Simulation summary

| crystal | case | functional | remark | ²⁹Si isotropic hf coupling (Axx + Ayy + Azz)/3 [MHz] | anisotropic HF interaction constant b for ²⁹Si (defined by A∥ = a + 2b) [MHz] |
|---|---|---|---|---|---|
| Si (silicon) | Zn_Si–Ge_Si complex, charge 0, spin 1, about Cs symmetry, nucleus: Si with 4 Si at 2.36 Å, 3.83 Å from the atom with the most spin, mean of 2 alike | hybrid DFT (HSE06) | the ground state is unsure; the isotropic part lacks core polarization | -6.41 | -2.46 |